DFT results

compound	system	method	remark	d_min(N_ads-Hf_surf) [Å]	largest-magnitude change in Si-N bond length on adsorption (signed) [Å]	largest-magnitude change in C-N bond length on adsorption (signed) [Å]	largest-magnitude change in Si-H bond length on adsorption (signed) [Å]
SiH3(NMe2) adsorbed on amorphous HfO2 with 6.7 F per nm²	undissociated, 0.84 molecules/nm²	r2SCAN+rVV10	one small patch, and a learned potential made the glass; the surface is metastable, as it has a lower form	2.49	0.077	0.037	-0.015